Simulation summary

| compound | system | functional | remark | Bader atomic charge of Sn at the migration starting point [e] | total spin magnetic moment at the initial NEB endpoint [μB] | shortest interatomic distance to Sn in the initial state of migration [Å] | initial-state strain energy of the glass matrix for migration [eV] |
|---|---|---|---|---|---|---|---|
| amorphous Zr2Al2O7 with one added Sn atom | q = +2, mean over supercells | r²SCAN | a learned potential made the glass | 1.46 | 0.0 | 2.09 | 4.18 |